{"compound": "MgCdZn2Se4", "space_group": "P-42m", "method": "BLYP", "calculated E_gap [eV]": 1.3}
{"compound": "TiAl3-type Pd3In", "space_group": "I4/mmm", "system": "-1% biaxial strain in the (110) plane", "method": "HSE06 hybrid DFT", "density of states within about 0.2 eV of the Fermi energy [states/eV per atom]": 0.268, "mean Fermi speed [10⁵ m/s]": 9.505, "strain energy per atom [meV/atom]": 1.919, "average in-plane stress (tensile positive) [GPa]": -1.897}
{"compound": "Cs2SrCaCl6", "space_group": "Fm-3m", "method": "r2SCAN+D3(BJ)", "calculated E_gap [eV]": 5.9}
{"compound": "Rb2CdF6", "space_group": "Fm-3m", "method": "r2SCAN meta-GGA", "remark": "doubtful: a missing or small moment may come from starting with too little spin, or none", "density of states within about 0.2 eV of the Fermi energy [states/eV per atom]": 0.979}
{"compound": "Sr2PtO4", "space_group": "Cmmm", "method": "SG4", "wavenumber of the lowest-lying optical phonon at the Brillouin zone centre (negative if imaginary) [cm⁻¹]": 85.25}
{"compound": "Ca2MgTe3", "space_group": "P-3m1", "method": "r2SCAN meta-GGA", "ρ [g/cm³]": 4.434, "mean NN distance [Å]": 3.093, "cell parameter a [Å]": 4.408, "c [Å]": 10.85, "mean bond length between the Te site and its 6 nearest neighbours [Å]": 3.123}
{"compound": "Ga2Al2P3As", "space_group": "P3m1", "system": "same cell size and shape as Ga2Al2P3Sb", "method": "r2SCAN meta-GGA", "mean NN distance [Å]": 2.432, "mean bond length between the As site and its 4 nearest neighbours [Å]": 2.480}
{"compound": "Mg2Ir2Al", "space_group": "Immm", "method": "WC", "remark": "doubtful: it includes the strain energy of another functional's geometry", "formation energy from the elements [eV per atom]": -0.5}